Simulation summary

r2SCAN+U run on Sr2ZrVO6 (Pnma) finished: electric field gradient (EFG) Vzz at strontium nuclei = 1.62 ×10²¹ V/m², electric field gradient asymmetry η at the strontium nucleus = 0.60, magnitude of the Sr quadrupole coupling constant = 11.9 MHz, highest Sr NQR frequency = 1.93 MHz, electric field gradient (EFG) Vzz at zirconium nuclei = 2.33 ×10²¹ V/m², electric field gradient asymmetry η at the zirconium nucleus = 0.84
r2SCAN run on Mn4Fe3Ga2 (P-1) finished: B0 = 104 GPa
r2SCAN+rVV10 shifted to the HSE06 gap run on RbCrP2Se7 (C2) finished: refractive index n for 589 nm light polarised almost normal to the a–b plane = 2.60, RI at 589 nm (along b) = 2.87, n (λ = 589 nm, E at 3° to a) = 2.98
r2SCAN shifted to the HSE06 gap run on PbPaVO5 (C2/c) finished: computed absorption onset energy minus bandgap = 0.25 eV, direct-transition absorption onset at α = 10 × 10⁴ cm⁻¹ = 2.80 eV, direct absorption coefficient at 589 nm = 0.025 per μm, limiting efficiency of a 0.5-micrometre-thick solar cell based on the direct absorption spectrum = 14.8 %
r2SCAN run on Ba3Rh4Cu2 (C2/m) finished: magnetic moment = 0.0 μ_B/atom
r2SCAN run on V12Ga3Sn (Pmmm), 119Sn Mössbauer spectrum finished: Sn Mössbauer isomer shift with respect to CaSnO3 or SnO2 = 1.47 mm/s, Sn quadrupole splitting = -0.17 mm/s, electric field gradient (EFG) Vzz at tin nuclei = 1.93 ×10²¹ V/m², electric field gradient asymmetry η at the tin nucleus = 0.73
r2SCAN run on LaAu12Al6 (R-3m) finished: electric field gradient (EFG) Vzz at lanthanum nuclei = -14.2 ×10²¹ V/m², electric field gradient asymmetry η at the lanthanum nucleus = 0.00, magnitude of the La quadrupole coupling constant = 70.7 MHz, highest La NQR frequency = 15.1 MHz, electric field gradient (EFG) Vzz at aluminum nuclei = 0.91 ×10²¹ V/m², electric field gradient asymmetry η at the aluminum nucleus = 1
r2SCAN run on Sc5GeSb2 (Pnma) finished: magnetization = 0.088 T, electron spin polarisation at εF = 0.0 %
r2SCAN run on FeCo (P4mm) finished: D(EF) = 0.43 per eV per atom
r2SCAN run on YMgRu (P-62m) finished: formation energy per atom = -0.2 eV atom⁻¹
r2SCAN run on KRhUS3 (Cmcm) finished: formation energy per atom = -1.4 eV atom⁻¹
r2SCAN+U run on ZnNiPuO6 (C2/c) finished: formation energy per atom = -1.8 eV atom⁻¹
r2SCAN run on Ta2Nb (P-3m1) finished: mean imaginary dielectric constant ε₂ due to interband transitions at wavelengths of 800 to 2500 nm = 32
r2SCAN+U+rVV10 shifted to the HSE06 gap run on LiTi2I6 (P-1) finished: long-wavelength index of refraction = 2.25, electronic contribution to the dielectric constant = 5.06, index of refraction at 589 nm = 2.36, Δn (long-wavelength limit) = 0.165, birefringence at a wavelength of 589 nm = 0.211, direct-transition absorption onset at α = 1 × 10⁴ cm⁻¹ = 1.33 eV
r2SCAN run on NaCeOsH6 (F-43m) finished: highest H NQR frequency = 0.057 MHz
r2SCAN run on Ca2PdIn6 (P-3m1) finished: formation energy per atom = -0.5 eV atom⁻¹
r2SCAN+rVV10 run on C16H19ClFN (P-1) finished: nearest-neighbour H–N distance = 1.06 Å, nearest-neighbour C–H distance = 1.08 Å, first-neighbor distance r(C–C) = 1.39 Å, nearest-neighbour C–F distance = 1.41 Å, nearest-neighbour H–Cl distance = 1.97 Å
r2SCAN run on FeCuAl2 (P4/mmm) finished: nearest-neighbour Cu–Al distance = 2.54 Å, nearest-neighbour Fe–Al distance = 2.54 Å
r2SCAN run on Sc2TiCo5Si2 (P4/mbm) finished: formation energy per atom = -0.5 eV atom⁻¹
r2SCAN run on Cs2AgIrF6 (Fm-3m) finished: m*_DOS (electrons) = 1.7 mₑ, conduction band effective density of states Nc at 300 K = 5.5e+19 cm⁻³, splitting between the lowest and second-lowest conduction bands = 1.34 eV, hole mass = 35 mₑ, density of states effective mass of holes = 50 mₑ, effective density of states for holes at T = 300 K = 8.8e+21 cm⁻³
r2SCAN run on HfCu2Zn10 (Fmmm) finished: average Bader volume per Hf atom = 16.1 Å3, average Bader volume per Cu atom = 12.8 Å3, average Bader volume per Zn atom = 14.1 Å3
r2SCAN run on FrV2SbO8 (P-3) finished: energy above the convex hull = 0.0 meV per atom, theoretical density = 4.43 g cm⁻³, heat of formation with spin-orbit effects included = -2.248 eV atom⁻¹
r2SCAN run on Zr4In3Al (P4/mmm) finished: modulus of rigidity = 55.1 GPa, Young's modulus E = 140 GPa, ν = 0.27, theoretical density = 7.19 g cm⁻³, bulk modulus B = 103 GPa, elastic anisotropy index Aᵁ = 0.83
r2SCAN run on BaNi2Sn2 (C2/m) finished: ratio of absorption cross-section to particle volume for a small sphere suspended in water at wavelengths of 400 to 700 nm = 24 μm²/μm³, ratio of absorption cross-section to particle volume for a small sphere suspended in water at wavelengths of 700 to 1350 nm = 7.0 μm²/μm³
r2SCAN+SOC run on NaTl2Rh3F12 (R-3m) finished: magnitude of the valence-band spin splitting = 0.00 meV, valence-band spin-splitting strength αv = 0.00 eV Å, SOC-induced conduction-band spin splitting = 0.00 meV, linear spin-splitting coefficient of the conduction band = 0.00 eV Å
r2SCAN run on Sr3Ru2O7 (I4/mmm) finished: Curie point temperature = 336 K, magnetic ordering temperature in the mean-field approximation = 742 K, Weiss constant θ = 742 K, spin wave (SW) bandwidth WSW = 463 meV
HSE06 run on Rb5Cl2F3 (C2/m) finished: computed electronic band gap = 6.6 eV
r2SCAN+U run on MnCr2MoO8 (Cmmm) finished: B0 = 231 GPa
r2SCAN+U run on FrFeMo2O8 (P-3) finished: nearest-neighbour Mo–O distance = 1.73 Å, nearest-neighbour Fe–O distance = 2.00 Å, nearest-neighbour Fr–O distance = 3.32 Å
r2SCAN run on RhPt5Zn6 (P2/m) finished: bare plasma frequency ωpl = 6.71 eV, root-mean-square Fermi velocity = 10.0 ×10⁵ m/s, product of resistivity and mean free path = 11.4 ×10⁻¹⁶ Ω m², lowest free-carrier plasma energy = 5.86 eV, maximum plasma frequency = 8.01 eV, ρλ product along the best axis = 8.23 ×10⁻¹⁶ Ω m²
r2SCAN run on La2Pt4CuZn3 (P-4m2) finished: Re(ε) at 633 nm = -5.1, imaginary relative permittivity (2nk) at 633 nm = 15
HSE06 run on Sr5Br8Cl2 (P4/n) finished: computed minimum direct band gap = 5.80 eV, computed Eg^SOC = 5.66 eV, computed spin-orbit-corrected direct band-gap energy = 5.66 eV